Simulation summary

Within LAK, Ta<sub>4</sub>Zr<sub>3</sub>C<sub>7</sub> (space group R3m) (-4.5% biaxial strain parallel to (0001)) is found to have an electronic density of states near the Fermi level (within about 0.4 eV) of 0.237 states/eV per atom.

ordered Ge<sub>0.25</sub>Si<sub>0.75</sub> (space group P-4m2) (cell parameters taken from SnSi<sub>3</sub>) was studied in MACE-MPA-0 (machine-learned potential), where its bulk modulus K equals 44 GPa.

Y<sub>4</sub>SrSe<sub>5</sub> (space group R-3m) was studied in PET-OMAD-S (machine-learned potential), where its heat of formation equals -1.90 eV per atom.

Within PBEsol, Ni<sub>2</sub>Fe<sub>3</sub> (space group P-3m1) is found to have a magnetic moment of 1.92 Bohr magnetons per atom. In experiments on Fe0.6Ni0.4 (alloy, Fm-3m), the saturation moment per atom is 1.82 μB.